When the point defect $\mathrm{Co_{B}}$ in c-BN (charge +1, spin 1/2, about Cs symmetry, nucleus: N with 3 B at 1.52 to 1.56 Å and 1 Co at 1.74 Å, 1.74 Å from the atom with the most spin) is calculated with r2SCAN on HSE06 geometries, the ¹⁴N quadrupole coupling constant e²qQ/h is -0.76 MHz and the spin-up minus spin-down electron count in the atom's Voronoi cell is 0.124 electrons.